First-principles data

| Formula | Symmetry | Case | Theory | Remark | Energy of formation for net charge 0 with the electron chemical potential at the VBM [eV] | Energy of formation for net charge -1 with the electron chemical potential at the VBM [eV] |
|---|---|---|---|---|---|---|
| Bi2Pt2O7 | Fd-3m | Mn on Pt's site, in equilibrium with the phases into which the crystal would decompose | r2SCAN with HSE06 band edges | further charges may be stable | 0.24 | 1.43 |